{"compound": "Ba3NiN2O", "space_group": "P4/mmm", "system": "P_{O}, 1 in 4", "method": "r2SCAN+rVV10", "substitution energy [eV]": 4.57}
{"compound": "AuAl7", "space_group": "Fm-3m", "system": "Ge_{Al} (next to 12 Al), 1 in 56", "method": "optB88-vdW", "remark": "doubtful: it includes the strain energy of another functional's geometry", "substitution energy [eV]": 0.46}
{"compound": "ScAuSnS2Se", "space_group": "Cmcm", "system": "Cl_{Se}, 1 in 6", "method": "DFT (r2SCAN)", "remark": "doubtful", "substitution energy [eV]": -0.48}
{"compound": "ordered WSe0.5Te1.5", "system": "Cl_{Te} (site 1 of 3) in a sheet, 1 in 18", "method": "r2SCAN+rVV10", "remark": "doubtful: it includes the strain energy of another functional's geometry", "substitution energy [eV]": 0.19}
{"compound": "ZrMoAl6", "space_group": "P4/mmm", "system": "Nb_{Zr}, 1 in 4", "method": "r2SCAN+SOC", "substitution energy [eV]": 0.10}
{"compound": "Pb3S2Se", "space_group": "C2/c", "system": "I substituting for Se, 1 in 6", "method": "optB88-vdW", "remark": "doubtful: it includes the strain energy of another functional's geometry", "substitution energy [eV]": 0.05}
{"compound": "K8Na3Tl13", "space_group": "R-3m", "system": "Ba substituting for K (12-fold site), 1 in 8", "method": "DFT (r2SCAN)", "substitution energy [eV]": -0.55}
{"compound": "Ga2AlPAs2", "space_group": "C2", "system": "Si_{Al}, 1 in 6", "method": "BLYP+D3", "remark": "doubtful: it includes the strain energy of another functional's geometry", "substitution energy [eV]": 2.10}
{"compound": "Sc6WSb2", "space_group": "P31m", "system": "Mg substituting for Sc (11-fold site), 1 in 18", "method": "optPBE-vdW", "remark": "doubtful: it includes the strain energy of another functional's geometry", "substitution energy [eV]": 0.88}
{"compound": "TiCo2Al2", "space_group": "I4/mmm", "system": "Pb_{Al}, 1 in 10", "method": "DFT (LDA)", "remark": "doubtful: it includes the strain energy of another functional's geometry", "substitution energy [eV]": 2.23}
{"compound": "ordered AlP0.8Sb0.2", "space_group": "Cm", "system": "Ga_{Al} (site 5 of 5), 1 in 25", "method": "DFT (PBEsol)", "substitution energy [eV]": 0.17}
{"compound": "anatase (TiO2)", "system": "Se_{O}, 1 in 20", "method": "SevenNet-0 (machine-learned potential)", "substitution energy [eV]": 4.96}